DFT results

| Formula | Symmetry | Case | Method | Remark | Result |
|---|---|---|---|---|---|
| anatase (titania) | - | Y–Mg complex (Y_Ti–Mg_Ti), most favourable atomic arrangement for each defect charge | HSE | the pair may not be bound; not checked against measurements | ΔE_f (q = -3, E_F = E_VBM) at a hydrostatic volume change ΔV/V_0 = -1.5% 386 meV; E_form(ε_biax = -2%) − E_form(ε_biax = 0), (001) plane, q = -3, E_F = E_V 794 meV; strain-induced shift in formation energy for the lowest-energy defect orientation, uniaxial stress along [100], -1% strain, q = -3, E_F = E_VBM 160 meV |
| HfO2 (hafnium dioxide) | No. 29 | Si–Sc complex (Si_Hf–Sc_Hf), most favourable atomic arrangement for each defect charge | HSE | the supercell may bias an open shell's anisotropy; not checked against measurements | ΔE_f (q = -2, E_F = E_VBM) at a hydrostatic volume change ΔV/V_0 = -1.5% 90 meV; ΔE_f (q = -2, E_F = E_VBM) at a hydrostatic volume change ΔV/V_0 = +1.5% -97 meV; E_form(ε_biax = -2%) − E_form(ε_biax = 0), (001) plane, q = -2, E_F = E_V 62 meV; E_form(ε_biax = +2%) − E_form(ε_biax = 0), (001) plane, q = -2, E_F = E_V -230 meV; ΔE^f (q = -2, E_F = E_v, σ ∥ [100], ε = -1%) -19 meV; ΔE^f (q = -2, E_F = E_v, σ ∥ [100], ε = +1%) 10 meV |
| wurtzite AlN | P63mc | Be on Al's site next to Li on Al's site, in its lowest form at each charge | HSE | the spin is unsure; not checked against measurements | ΔE_f (q = 0) at a hydrostatic volume change ΔV/V_0 = -1.5% -2 meV; ΔE_f (q = 0) at a hydrostatic volume change ΔV/V_0 = +1.5% -12 meV; strain-induced shift in formation energy under -2% in-plane biaxial strain on (001), charge state q = 0 -48 meV; strain-induced shift in formation energy under +2% in-plane biaxial strain on (001), charge state q = 0 -89 meV; formation enthalpy change of the defect in charge state 0 with uniaxial loading along [100] to -1% strain, preferred orientation -11 meV; formation enthalpy change of the defect in charge state 0 with uniaxial loading along [100] to +1% strain, preferred orientation -19 meV |
| ZnTe (zinc telluride) | - | Bi substituting for Zn (Bi_Zn), most favourable atomic arrangement for each defect charge | HSE | not checked against measurements | ΔE_f (q = -1, E_F = E_VBM) at a hydrostatic volume change ΔV/V_0 = -1.5% 132 meV; ΔE_f (q = -1, E_F = E_VBM) at a hydrostatic volume change ΔV/V_0 = +1.5% -133 meV; change in defect formation energy at -2% biaxial strain in the (001) plane, most favorable orientation, charge state -1, Fermi level at the VBM 54 meV; change in defect formation energy at +2% biaxial strain in the (001) plane, most favorable orientation, charge state -1, Fermi level at the VBM -300 meV; strain-induced shift in formation energy for the lowest-energy defect orientation, uniaxial stress along [110], -1% strain, q = -1, E_F = E_VBM -22 meV; strain-induced shift in formation energy for the lowest-energy defect orientation, uniaxial stress along [110], +1% strain, q = -1, E_F = E_VBM -78 meV |
| m-zirconium oxide | - | O–Nb complex (O_i–Nb_Zr), most favourable atomic arrangement for each defect charge | HSE | the supercell may bias an open shell's anisotropy; not checked against measurements | ΔE_f (q = -2, E_F = E_VBM) at a hydrostatic volume change ΔV/V_0 = -1.5% 8 meV; ΔE_f (q = -2, E_F = E_VBM) at a hydrostatic volume change ΔV/V_0 = +1.5% 33 meV; E_form(ε_biax = -2%) − E_form(ε_biax = 0), (001) plane, q = -2, E_F = E_V 67 meV; E_form(ε_biax = +2%) − E_form(ε_biax = 0), (001) plane, q = -2, E_F = E_V 73 meV; ΔE^f (q = -2, E_F = E_v, σ ∥ [100], ε = -1%) -15 meV; ΔE^f (q = -2, E_F = E_v, σ ∥ [100], ε = +1%) 28 meV |
| GaAs (gallium(III) arsenide) | - | Re substituting for Ga (Re_Ga), most favourable atomic arrangement for each defect charge | HSE | - | ΔE_f (q = 0) at a hydrostatic volume change ΔV/V_0 = -1.5% -8 meV; ΔE_f (q = 0) at a hydrostatic volume change ΔV/V_0 = +1.5% 9 meV; strain-induced shift in formation energy under -2% in-plane biaxial strain on (001), charge state q = 0 -16 meV; strain-induced shift in formation energy under +2% in-plane biaxial strain on (001), charge state q = 0 11 meV; ΔE_f (q = 0) at -1% strain under uniaxial stress along [110] -4 meV; ΔE_f (q = 0) at +1% strain under uniaxial stress along [110] 3 meV |
| GaN (gallium(III) nitride) | - | Ca–As complex (Ca_Ga–As_N), most favourable atomic arrangement for each defect charge | HSE | not checked against measurements | ΔE_f (q = +2, E_F = E_VBM) at a hydrostatic volume change ΔV/V_0 = -1.5% 467 meV; ΔE_f (q = +2, E_F = E_VBM) at a hydrostatic volume change ΔV/V_0 = +1.5% -466 meV; E_form(ε_biax = -2%) − E_form(ε_biax = 0), (001) plane, q = +2, E_F = E_V 808 meV; E_form(ε_biax = +2%) − E_form(ε_biax = 0), (001) plane, q = +2, E_F = E_V -724 meV; strain-induced shift in formation energy for the lowest-energy defect orientation, uniaxial stress along [100], -1% strain, q = +2, E_F = E_VBM 114 meV; strain-induced shift in formation energy for the lowest-energy defect orientation, uniaxial stress along [100], +1% strain, q = +2, E_F = E_VBM -165 meV |
| α-quartz SiO2 | P3221 | Al on Si's site next to interstitial F, in its lowest form at each charge | HSE | the supercell may bias an open shell's anisotropy; not checked against measurements | ΔE_f (q = -1, E_F = E_VBM) at a hydrostatic volume change ΔV/V_0 = -1.5% 125 meV; ΔE_f (q = -1, E_F = E_VBM) at a hydrostatic volume change ΔV/V_0 = +1.5% -129 meV; E_form(ε_biax = -2%) − E_form(ε_biax = 0), (001) plane, q = -1, E_F = E_V 314 meV; E_form(ε_biax = +2%) − E_form(ε_biax = 0), (001) plane, q = -1, E_F = E_V -352 meV; strain-induced shift in formation energy for the lowest-energy defect orientation, uniaxial stress along [100], -1% strain, q = -1, E_F = E_VBM 79 meV; strain-induced shift in formation energy for the lowest-energy defect orientation, uniaxial stress along [100], +1% strain, q = -1, E_F = E_VBM -102 meV |
| β-Ga2O3 | C2/m | Be on Ga's site next to Ca on Ga's site, in its lowest form at each charge | HSE | the pair may not be bound; not checked against measurements | ΔE_f (q = -2, E_F = E_VBM) at a hydrostatic volume change ΔV/V_0 = -1.5% 98 meV; ΔE_f (q = -2, E_F = E_VBM) at a hydrostatic volume change ΔV/V_0 = +1.5% -105 meV; E_form(ε_biax = -2%) − E_form(ε_biax = 0), (001) plane, q = -2, E_F = E_V 220 meV; E_form(ε_biax = +2%) − E_form(ε_biax = 0), (001) plane, q = -2, E_F = E_V -466 meV; ΔE^f (q = -2, E_F = E_v, σ ∥ [100], ε = -1%) 39 meV; ΔE^f (q = -2, E_F = E_v, σ ∥ [100], ε = +1%) -45 meV |
| 4H-silicon carbide | - | pair made of vanadium substituting for Si and B substituting for Si, most favourable atomic arrangement for each defect charge | HSE | not checked against measurements | ΔE_f (q = -1, E_F = E_VBM) at a hydrostatic volume change ΔV/V_0 = -1.5% -62 meV; ΔE_f (q = -1, E_F = E_VBM) at a hydrostatic volume change ΔV/V_0 = +1.5% 58 meV; E_form(ε_biax = -2%) − E_form(ε_biax = 0), (001) plane, q = -1, E_F = E_V -216 meV; E_form(ε_biax = +2%) − E_form(ε_biax = 0), (001) plane, q = -1, E_F = E_V -41 meV; strain-induced shift in formation energy for the lowest-energy defect orientation, uniaxial stress along [100], -1% strain, q = -1, E_F = E_VBM -105 meV; strain-induced shift in formation energy for the lowest-energy defect orientation, uniaxial stress along [100], +1% strain, q = -1, E_F = E_VBM -34 meV |
| C | Fd-3m | Mg on C's site next to N on C's site, in its lowest form at each charge | HSE | - | ΔE_f (q = 0) at a hydrostatic volume change ΔV/V_0 = -1.5% 436 meV; ΔE_f (q = 0) at a hydrostatic volume change ΔV/V_0 = +1.5% -429 meV; ΔE_f at -2% biaxial strain in the (001) plane, lowest-energy defect orientation, q = 0 919 meV; ΔE_f at +2% biaxial strain in the (001) plane, lowest-energy defect orientation, q = 0 -1102 meV; formation enthalpy change of the defect in charge state 0 with uniaxial loading along [110] to -1% strain, preferred orientation 191 meV; formation enthalpy change of the defect in charge state 0 with uniaxial loading along [110] to +1% strain, preferred orientation -284 meV |
| c-indium sesquioxide | - | O–Zr complex (O_i–Zr_In), most favourable atomic arrangement for each defect charge | HSE | not checked against measurements | ΔE_f (q = +1, E_F = E_VBM) at a hydrostatic volume change ΔV/V_0 = -1.5% 116 meV; ΔE_f (q = +1, E_F = E_VBM) at a hydrostatic volume change ΔV/V_0 = +1.5% -110 meV; change in defect formation energy at -2% biaxial strain in the (001) plane, most favorable orientation, charge state +1, Fermi level at the VBM 142 meV; change in defect formation energy at +2% biaxial strain in the (001) plane, most favorable orientation, charge state +1, Fermi level at the VBM -151 meV; strain-induced shift in formation energy for the lowest-energy defect orientation, uniaxial stress along [110], -1% strain, q = +1, E_F = E_VBM 14 meV; strain-induced shift in formation energy for the lowest-energy defect orientation, uniaxial stress along [110], +1% strain, q = +1, E_F = E_VBM -48 meV |
| α-aluminium oxide | - | Hf–F complex (Hf_Al–F_O), most favourable atomic arrangement for each defect charge | HSE | not checked against measurements | ΔE_f (q = 0) at a hydrostatic volume change ΔV/V_0 = -1.5% 442 meV; ΔE_f (q = 0) at a hydrostatic volume change ΔV/V_0 = +1.5% -435 meV; strain-induced shift in formation energy under +2% in-plane biaxial strain on (001), charge state q = 0 -1077 meV; formation enthalpy change of the defect in charge state 0 with uniaxial loading along [100] to -1% strain, preferred orientation 164 meV; formation enthalpy change of the defect in charge state 0 with uniaxial loading along [100] to +1% strain, preferred orientation -202 meV |
| beta-silicon nitride | - | Ge–C complex (Ge_Si–C_N), most favourable atomic arrangement for each defect charge | HSE | the supercell may bias an open shell's anisotropy; not checked against measurements | ΔE_f (q = 0) at a hydrostatic volume change ΔV/V_0 = -1.5% 193 meV; ΔE_f (q = 0) at a hydrostatic volume change ΔV/V_0 = +1.5% -189 meV; strain-induced shift in formation energy under -2% in-plane biaxial strain on (001), charge state q = 0 535 meV; strain-induced shift in formation energy under +2% in-plane biaxial strain on (001), charge state q = 0 -539 meV; formation enthalpy change of the defect in charge state 0 with uniaxial loading along [100] to -1% strain, preferred orientation 66 meV; formation enthalpy change of the defect in charge state 0 with uniaxial loading along [100] to +1% strain, preferred orientation -86 meV |
| cubic yttrium(III) oxide | No. 206 | Ca substituting for Y (Ca_Y), most favourable atomic arrangement for each defect charge | HSE | not checked against measurements | ΔE_f (q = -1, E_F = E_VBM) at a hydrostatic volume change ΔV/V_0 = -1.5% 44 meV; ΔE_f (q = -1, E_F = E_VBM) at a hydrostatic volume change ΔV/V_0 = +1.5% -46 meV; change in defect formation energy at -2% biaxial strain in the (001) plane, most favorable orientation, charge state -1, Fermi level at the VBM 18 meV; change in defect formation energy at +2% biaxial strain in the (001) plane, most favorable orientation, charge state -1, Fermi level at the VBM -128 meV; strain-induced shift in formation energy for the lowest-energy defect orientation, uniaxial stress along [110], -1% strain, q = -1, E_F = E_VBM 1 meV; strain-induced shift in formation energy for the lowest-energy defect orientation, uniaxial stress along [110], +1% strain, q = -1, E_F = E_VBM -26 meV |
| ZnSe (zinc(II) selenide) | - | vacancy–Al complex (v_Zn–Al_Zn), most favourable atomic arrangement for each defect charge | HSE | not checked against measurements | ΔE_f (q = 0) at a hydrostatic volume change ΔV/V_0 = -1.5% -55 meV; ΔE_f (q = 0) at a hydrostatic volume change ΔV/V_0 = +1.5% 37 meV; ΔE_f at -2% biaxial strain in the (001) plane, lowest-energy defect orientation, q = 0 -121 meV; ΔE_f at +2% biaxial strain in the (001) plane, lowest-energy defect orientation, q = 0 -8 meV; formation enthalpy change of the defect in charge state 0 with uniaxial loading along [110] to -1% strain, preferred orientation -39 meV; formation enthalpy change of the defect in charge state 0 with uniaxial loading along [110] to +1% strain, preferred orientation -1 meV |
| ZnO (zinc(II) oxide) | - | vacancy–Ag complex (v_O–Ag_Zn), most favourable atomic arrangement for each defect charge | HSE | not checked against measurements | ΔE_f (q = +2, E_F = E_VBM) at a hydrostatic volume change ΔV/V_0 = -1.5% 236 meV; ΔE_f (q = +2, E_F = E_VBM) at a hydrostatic volume change ΔV/V_0 = +1.5% -241 meV; E_form(ε_biax = +2%) − E_form(ε_biax = 0), (001) plane, q = +2, E_F = E_V -574 meV; strain-induced shift in formation energy for the lowest-energy defect orientation, uniaxial stress along [100], -1% strain, q = +2, E_F = E_VBM 89 meV; strain-induced shift in formation energy for the lowest-energy defect orientation, uniaxial stress along [100], +1% strain, q = +2, E_F = E_VBM -82 meV |
| zinc-blende SiGe | F-43m | Fe on Si's site, an ordered alloy, in its lowest form at each charge | HSE | not checked against measurements | ΔE_f (q = -1, E_F = E_VBM) at a hydrostatic volume change ΔV/V_0 = -1.5% 32 meV; ΔE_f (q = -1, E_F = E_VBM) at a hydrostatic volume change ΔV/V_0 = +1.5% -33 meV; change in defect formation energy at -2% biaxial strain in the (001) plane, most favorable orientation, charge state -1, Fermi level at the VBM -70 meV; change in defect formation energy at +2% biaxial strain in the (001) plane, most favorable orientation, charge state -1, Fermi level at the VBM -248 meV; strain-induced shift in formation energy for the lowest-energy defect orientation, uniaxial stress along [110], -1% strain, q = -1, E_F = E_VBM -62 meV; strain-induced shift in formation energy for the lowest-energy defect orientation, uniaxial stress along [110], +1% strain, q = -1, E_F = E_VBM -59 meV |
| MgO | Fm-3m | vanadium (V, which isn't a vacancy) on Mg's site, in its lowest form at each charge | HSE | the supercell may bias an open shell's anisotropy; not checked against measurements | ΔE_f (q = +2, E_F = E_VBM) at a hydrostatic volume change ΔV/V_0 = -1.5% 28 meV; ΔE_f (q = +2, E_F = E_VBM) at a hydrostatic volume change ΔV/V_0 = +1.5% -27 meV; change in defect formation energy at -2% biaxial strain in the (001) plane, most favorable orientation, charge state +2, Fermi level at the VBM 130 meV; change in defect formation energy at +2% biaxial strain in the (001) plane, most favorable orientation, charge state +2, Fermi level at the VBM -27 meV; strain-induced shift in formation energy for the lowest-energy defect orientation, uniaxial stress along [110], -1% strain, q = +2, E_F = E_VBM 74 meV; strain-induced shift in formation energy for the lowest-energy defect orientation, uniaxial stress along [110], +1% strain, q = +2, E_F = E_VBM 74 meV |
| zircon-type hafnium orthosilicate | - | vacancy–Al complex (v_O–Al_Si), most favourable atomic arrangement for each defect charge | HSE | not checked against measurements | ΔE_f (q = +1, E_F = E_VBM) at a hydrostatic volume change ΔV/V_0 = -1.5% 67 meV; ΔE_f (q = +1, E_F = E_VBM) at a hydrostatic volume change ΔV/V_0 = +1.5% -78 meV; E_form(ε_biax = -2%) − E_form(ε_biax = 0), (001) plane, q = +1, E_F = E_V 64 meV; E_form(ε_biax = +2%) − E_form(ε_biax = 0), (001) plane, q = +1, E_F = E_V -104 meV; strain-induced shift in formation energy for the lowest-energy defect orientation, uniaxial stress along [100], -1% strain, q = +1, E_F = E_VBM -53 meV; strain-induced shift in formation energy for the lowest-energy defect orientation, uniaxial stress along [100], +1% strain, q = +1, E_F = E_VBM -103 meV |
| Ge (germanium) | - | substitutional Mo (Mo_Ge), most favourable atomic arrangement for each defect charge | HSE | - | ΔE_f (q = 0) at a hydrostatic volume change ΔV/V_0 = -1.5% 33 meV; ΔE_f (q = 0) at a hydrostatic volume change ΔV/V_0 = +1.5% -31 meV; ΔE_f at -2% biaxial strain in the (001) plane, lowest-energy defect orientation, q = 0 38 meV; ΔE_f at +2% biaxial strain in the (001) plane, lowest-energy defect orientation, q = 0 -68 meV; formation enthalpy change of the defect in charge state 0 with uniaxial loading along [110] to -1% strain, preferred orientation 11 meV; formation enthalpy change of the defect in charge state 0 with uniaxial loading along [110] to +1% strain, preferred orientation -16 meV |
| Si (silicon) | - | Te–S complex (Te_Si–S_Si), most favourable atomic arrangement for each defect charge | HSE | - | ΔE_f (q = +1, E_F = E_VBM) at a hydrostatic volume change ΔV/V_0 = -1.5% 108 meV; ΔE_f (q = +1, E_F = E_VBM) at a hydrostatic volume change ΔV/V_0 = +1.5% -109 meV; change in defect formation energy at -2% biaxial strain in the (001) plane, most favorable orientation, charge state +1, Fermi level at the VBM 183 meV; change in defect formation energy at +2% biaxial strain in the (001) plane, most favorable orientation, charge state +1, Fermi level at the VBM -109 meV; strain-induced shift in formation energy for the lowest-energy defect orientation, uniaxial stress along [110], -1% strain, q = +1, E_F = E_VBM 66 meV; strain-induced shift in formation energy for the lowest-energy defect orientation, uniaxial stress along [110], +1% strain, q = +1, E_F = E_VBM -42 meV |